Simulation summary

OH-terminated α-cristobalite SiO₂(101) with 4.9 single Si-OH groups per nm², band of the Hf-O stretch of O bonded to Hf and Ta (one mode per cell) at the reacting site after the step Ta-O-H* + HfCl4 → Ta-O-HfCl3* + HCl (earlier: TaCl5 binds at O-H and loses Cl as HCl, then H2O replaces the grafted group's Cl with OH, releasing HCl (four times)), A_cell = 1.6 nm² by PBEsol (remark: not checked against measurements; the product may have lower forms) => infrared intensity (per cell, field normal to the surface) 60 km/mol